{"compound": "α-cristobalite SiO2(101) slab with single (Q3) silanols at a coverage of 4.9 nm⁻²", "system": "O atom (in a molecule with no bond to the surface; bonded to S) of intact adsorbed MeSO3H, adsorbed at a surface density of 0.61 × 10¹⁴ per cm²", "method": "r2SCAN ΔSCF on r2SCAN+rVV10 geometries", "remark": "its lab check passed, but had no case like this", "oxygen 1s ionisation energy referred to the adsorbate-free surface's vacuum level after calibration against a single measured line [eV]": 537.81, "binding energy offset of the oxygen 1s photoemission peak from the substrate's own peak [eV]": -0.16, "O 1s initial-state shift vs. the substrate line [eV]": -0.44, "core-hole screening contribution to the O 1s BE shift relative to the substrate signal [eV]": 0.28}
{"compound": "rocksalt AlN co-doped with 8.33% Ca on the cation sublattice and 8.33% O on the anion sublattice", "system": "zero pressure, one Al44Ca4N44O4 SQS", "method": "DFT (r2SCAN)", "remark": "the same calculation in r2SCAN+rVV10 missed its lab check", "energy referenced to the wurtzite polymorph [meV per formula unit]": 351.7}
{"compound": "t-phase HfO2 (P42/nmc) with 6.25% Y (cation-site basis) and 1.56% compensating O vacancies (O-site basis)", "system": "epitaxial constraint: polar phase (111), biaxial strain -1%, orientation of lowest energy for this phase, 1 SQS, Hf30Y2O63", "method": "HSE06 on r2SCAN+rVV10 geometries", "remark": "not checked against measurements; the tetragonal cell is distorted, and is tetragonal only on average", "theoretical energy band gap (counting any defect levels) [eV]": 6.16}
{"compound": "m-hafnium(IV) oxide", "system": "osmium on the hafnium site, spin-polarized, total moment 0 μB at charge state -2 and 1 μB at charge state -3", "method": "DD-r2SCAN", "remark": "a lower electronic state was found; one charge is never the lowest (negative U); one vibration describes it poorly; from an extrapolated curve; such values missed their lab check", "S (q = -3, from the q = -2 geometry)": 140}
{"compound": "the gas-phase dissociative ionization e⁻ + CF3O → COF2⁺ + F + 2 e⁻", "system": "parent molecule: trifluoromethoxy radical", "method": "r2SCAN-D4//ωB97X-D3(BJ)", "remark": "not checked against measurements", "minimum energy thermochemically required for the reaction at 0 K [eV]": 13.86}
{"compound": "hafnium(IV) silicate", "space_group": "I4_1/amd", "system": "aluminum on the silicon site, charge 0, spin 1/2, about Cs symmetry, nucleus: O with 1 Al at 1.82 Å and 2 Hf at 2.20 to 2.35 Å, with the most spin", "method": "r2SCAN on HSE06 geometries", "remark": "a lower, rearranged state exists; in a test radical the isotropic part was over 25% off the all-electron value", "¹⁷O Fermi contact term [MHz]": -80.2, "¹⁷O dipolar hyperfine coupling T (A∥ = a_iso + 2T) [MHz]": -102}
{"compound": "glassy Ga2O3", "system": "O atom (bonded to 3 Ga at 1.85 to 2.02 Å), pristine structure from quench run 2", "method": "HSE06 on r2SCAN geometries", "remark": "such values missed their lab check; a learned potential made the glass", "¹⁷O quadrupole coupling constant (C_Q) [MHz]": 5.57}
{"compound": "H adsorbed on clean Ni(111), coverage 19.2 nm⁻²", "system": "surface unit cell of 0.62 nm²", "method": "r2SCAN+rVV10", "total number of ruptured back bonds in the cell": 0.0}
{"compound": "oxygen vacancy (V_O) in amorphous indium gallium zinc oxide with In:Ga:Zn = 1:1:2", "method": "DD-PBE0", "remark": "a learned potential made the glass; not checked against measurements", "σ of the lowest one-hop vacancy barrier over sites, charge +2 [eV]": 0.29}
{"compound": "α-aluminum(III) oxide", "space_group": "R-3c", "system": "iridium at an interstitial site, charge -1, atom: Ir with 3 O at 1.99 to 2.41 Å and 3 Al at 2.20 to 2.29 Å, part of the defect", "method": "PBEsol ΔSCF on r2SCAN geometries", "remark": "such values missed their lab check, which had only other elements; the frozen core may make Ir's shifts too large", "Ir 4f binding energy minus that of iridium substituting for aluminum in charge state 0 [eV]": -3.56}
{"compound": "the (31-42) twin boundary in WC-type WC", "method": "RPBE", "remark": "not checked against measurements", "W_sep (work of separation) [J/m²]": 3.88}
{"compound": "divanadium nitride", "space_group": "P-31m", "system": "H trapped at a vacancy of N, energetically preferred N site, 6 V in the coordination shell of H", "method": "RPBE on rescaled r2SCAN geometries", "remark": "not checked against measurements", "interstitial H–vacancy binding energy without zero-point correction (positive = attractive) [eV]": 0.57, "vacancy trap binding energy for the hydrogen interstitial (attraction positive, r2SCAN ZPVE included) [eV]": 0.56}
{"compound": "SiClI(ads) on CoSi(100) with Co/Si termination", "method": "r2SCAN+rVV10//rev-vdW-DF2", "remark": "the same calculation in rev-vdW-DF2 missed its lab check; the slab's lower magnetic state isn't used", "formation energy relative to HCl(g), SiH4(g), HI(g) and H2(g) [eV]": -3.30}
{"compound": "polar orthorhombic ZrO2 (space group 29) with a cation-site Ti fraction of 6.25%", "system": "epitaxial constraint: polar phase (111), biaxial strain +3%, orientation of lowest energy for this phase, 1 SQS, Zr30Ti2O64", "method": "r2SCAN+rVV10", "remark": "the best-oriented polar phase is strongly distorted", "ECN of Ti": 5.4, "average length of bonds to Ti [Å]": 1.970, "ECN of Zr": 6.3, "average length of bonds to Zr [Å]": 2.140, "ECN of O": 3.1, "average length of bonds to O [Å]": 2.128}
{"compound": "bare Ru(0001)", "system": "O atom (bonded to Ru) of intact adsorbed RuO4, coverage 0.99 per nm²", "method": "RPBE ΔSCF on r2SCAN+rVV10 geometries", "remark": "not checked against measurements; partly dissociated, with a bond stretched by over 18%; at best metastable, as a reacted form is lower", "O 1s binding energy shift relative to O bonded to Ru in gas-phase RuO4 (work function of the adsorbate-free surface added) [eV]": -4.97}
{"compound": "Ir(CO)2 adsorbed on Al/Ir-terminated IrAl(110)", "method": "RPBE//rev-vdW-DF2", "remark": "the same calculation in rev-vdW-DF2 missed its lab check", "formation energy relative to Ir(s), CH4(g), H2O(g) and H2(g) [eV]": 3.03}
{"compound": "tungsten mononitride", "space_group": "Pm-3m", "system": "gold on the tungsten site", "method": "PBEsol on r2SCAN geometries", "remark": "not checked against measurements", "dissolution energy of Au with elemental bulk Au and W as reference states [eV]": 5.13}
{"compound": "gas-phase conversion of GeH4 to GeH3I via protonolysis by HI with release of H2", "method": "ωB97X-D3(BJ)", "r_Ge–I (new bond in product 1) [Å]": 2.49, "Mayer bond index for the Ge-I bond formed in the first product": 1.04, "partial atomic charge (Hirshfeld) on Ge in product 1 [e]": 0.27, "bond length d_H-H (new bond in product 2) [Å]": 0.76, "Mayer BO (new H-H bond, product 2)": 1.00}
{"compound": "the gas-phase dissociative electron attachment e⁻ + ZrMeF3 → ZrF3⁻ + CH3", "method": "ωB97M-V//ωB97X-D3(BJ)", "remark": "not checked against measurements", "minimum energy thermochemically required for the reaction at 0 K [eV]": 2.16}
{"compound": "gas-phase reaction Ge(OEt)4 → Ge(OH)(OEt)3 + C2H4", "method": "PBE0-D3(BJ)", "remark": "not checked against measurements", "one-step activation enthalpy at 298 K [kJ/mol]": 251.2, "entropy of activation at 298 K and 1 bar (one step) [J/(mol K)]": 13}
{"compound": "InGaZnO4 (amorphous, quench rate = 270 K/ps)", "system": "Zn atom (bonded to 4 O at 1.92 to 2.02 Å) (the lower in coupling of 2 such), pristine structure from quench run 1", "method": "r2SCAN with semicore states", "remark": "such values missed their lab check; a learned potential made the glass", "C_Q (e²qQ/h) of ⁶⁷Zn [MHz]": -22.2}
{"compound": "cyclo[CH2CH2CH2CH2CH2](ads) → cyclo[CH2CH2CH2CH2CH](ads) + H(ads) over Si-terminated TaSi2 (10-12)", "method": "rev-vdW-DF2", "remark": "this method missed its lab check; the barrier may be too low, as DFT didn't follow the whole path", "transition-state energy relative to the adsorbed reactant [eV]": 1.22, "transition-state energy relative to the gas-phase reactant [eV]": 0.78}
{"compound": "amorphous In-Ga-Zn oxide (In:Ga:Zn = 3:1:2)", "system": "Zn atom (bonded to 4 O; 3.63 Å from the defect) at an O vacancy (charge 0; the missing O was bonded to 1 In, 1 Ga and 2 Zn; nearest metals Ga at 1.8 Å, Zn at 1.9 Å, Zn at 2.4 Å, In at 2.5 Å and In at 3.4 Å)", "method": "DFT (r2SCAN)", "remark": "such values missed their lab check; a learned potential made the glass", "C_Q (e²qQ/h) of ⁶⁷Zn [MHz]": -4.6, "EFG asymmetry parameter η": 0.71}
{"compound": "Ru at the Cu(111)/TaN(0001) coincidence interface with N-terminated WC-type TaN", "system": "substituting for Cu 2.9 Å from the interface plane, one solute atom per 0.66 nm², matched at 4:3 surface cells, rotated by 30°, TaN strained by -0.6% and -0.6%", "method": "DFT (r2SCAN)", "remark": "not checked against measurements; an idealized interface, with no sites tried inside the TaN", "E_seg relative to a substitutional site in bulk Cu (negative if bound) [eV]": 0.14}